Calculated properties

dimerized silicon (100)-(2×1) whose dimers each carry one hydrogen atom and one OH group, the latter always on the same side of the row, reaction O-H* + ZrCl4 → O-ZrCl3* + HCl (first ligand exchange), 1.18 nm² cell
functional: transition-state theory on RPBE//r2SCAN+rVV10
remark: r2SCAN+rVV10 missed its lab check on barriers
log10 of the gas-surface reaction rate per available site (s⁻¹) at a reactant partial pressure of 1 Torr and 400 °C: -5.0